DFT results

Compound	Symmetry	Case	Method	Result
Ga3BP4	#121	P = 3 GPa	GLLB-SC	theoretical band gap 1.9 eV
C2H4N4	#14	P = 1.5 GPa	CHGNet 0.3.0+D3(BJ) (machine-learned potential)	lowest optical phonon at the zone centre (negative if imaginary) 43.29 cm⁻¹